First-principles data

MACE-MPA-0 (machine-learned potential) gives Ag substituting for Zn in La3Zn2Ga in P4/mmm (1 in 8) a substitution energy of 0.10 eV.
hybrid DFT (HSE06) predicts that Te at the Sb position in orthorhombic ordered GaP0.75Sb0.25 in Amm2, no. 38 (1/4 substitution) (remark: doubtful: it includes the strain energy of another functional's geometry) has a substitution energy of 0.53 eV.
DFT (r2SCAN) gives Zn at the Ag position in trigonal AgIn2Sc3 in P-3m1, no. 164 (1/6 substitution) a substitution energy of -0.11 eV.
DFT (r2SCAN) predicts that Rh at the Ir position in L12 Ir3Nb (1/24 substitution) has a substitution energy of 0.12 eV.
MACE-MPA-0 (machine-learned potential) gives Te at the Se position (3-fold site) in monoclinic As2SSe2 in C2/m, no. 12 (1/12 substitution) (remark: doubtful: it includes the strain energy of another functional's geometry) a substitution energy of 0.26 eV.
DFT (r2SCAN) gives In at the Sn position (site 1 of 2) in tetragonal ordered Mg0.5Zn0.5SnAs2 in I-4, no. 82 (1/10 substitution) a substitution energy of 0.29 eV.
rev-vdW-DF2 predicts that Cl at the N position (site 1 of 2) in tetragonal CHf4N2 in I-4m2, no. 119 (1/10 substitution) (remark: doubtful: it includes the strain energy of another functional's geometry) has a substitution energy of 4.08 eV.
hybrid DFT (HSE06) predicts that Sn at the In position (site 1 of 2) in rhombohedral InO3Sc in R3, no. 146 (1/8 substitution) has a substitution energy of 1.89 eV.
DFT (PBEsol) predicts that In at the Ga position in monoclinic Al3Ga2Mg2 in C2/m, no. 12 (1/8 substitution) has a substitution energy of 0.55 eV.
MACE-MPA-0 (machine-learned potential) predicts that Al at the Pt position in tetragonal AgPtY2 in P4/mmm, no. 123 (1/8 substitution) has a substitution energy of 1.66 eV.
PET-OMat-S (machine-learned potential) gives Mn substituting for Nb in Nb in Im-3m (1 in 54) a substitution energy of 0.16 eV.
MACE-MPA-0 (machine-learned potential) predicts that P at the As position (site 2 of 2) in trigonal AsIn3N2 in P3m1, no. 156 (1/6 substitution) has a substitution energy of -0.22 eV.